At the DFT-PBEsol level, a neutral K interstitial in K2Sn2O3 (space group I213) (28-atom cell) shows a greatest distance moved by any host atom of 0.493 Å.
According to r2SCAN+D3(BJ), the neutral argon interstitial (Ar_i) in hexagonal Mo2TiWS8 (space group P-6m2, no. 187) (36-atom host supercell) (remark: doubtful: a label or description may not fit the structure that was computed) has a greatest distance moved by any host atom of 1.232 Å.
At the DFT-PBEsol level, a neutral C interstitial in Ta (space group Im-3m) (32-atom cell) shows a greatest distance moved by any host atom of 0.395 Å.
At the DFT-PBE level, the neutral boron interstitial (B_i) in monoclinic BaCsSb4 (space group Pm, no. 6) (36-atom host supercell) shows a greatest distance moved by any host atom of 0.957 Å.
At the DFT-PBEsol level, a neutral O interstitial in CuO (space group P42/mmc) (32-atom cell) shows a greatest distance moved by any host atom of 0.689 Å.
At the DFT-PBE level, a neutral oxygen monovacancy (V_O) (site 3 of 4) in monoclinic Nb2ZrSrO8 (space group C2, no. 5) (24-atom host supercell) shows a greatest distance moved by any host atom of 0.394 Å.
According to DFT-PBE, a neutral native niobium interstitial (Nb_i) in tetragonal Nb2PbBaO6 (space group P4/mmm, no. 123) (30-atom host supercell) has a greatest distance moved by any host atom of 0.832 Å.
At the DFT-PBE level, a neutral H interstitial in AgO (space group P42/mmc) (32-atom cell) shows a greatest distance moved by any host atom of 0.454 Å.
According to DFT-PBE, the neutral lithium interstitial (Li_i) in rhombohedral Sn2CdMgO6 (space group R3, no. 146) (40-atom host supercell) has a greatest distance moved by any host atom of 0.293 Å.
At the DFT (r2SCAN) level, a neutral native beryllium interstitial (Be_i) in cubic Be4TeSe3 (space group P-43m, no. 215) (32-atom host supercell) shows a greatest distance moved by any host atom of 1.167 Å.
According to DFT (r2SCAN), a neutral Fe vacancy in NiFeSb (space group R3m) (24-atom cell) has a greatest distance moved by any host atom of 0.087 Å.
According to DFT-PBE, the neutral nitrogen interstitial (N_i) in orthorhombic CrMo2TiB4 (space group Amm2, no. 38) (24-atom host supercell) has a greatest distance moved by any host atom of 0.478 Å.